Computed values

amorphous InGaZnO4 cooled from the melt at 3 K/ps, Zn atom (bonded to 4 O at 1.93 to 2.13 Å), defect-free, quenched sample 1 by r2SCAN with semicore states (remark: such values missed their lab check; a learned potential made the glass) => C_Q(⁶⁷Zn) 29.1 MHz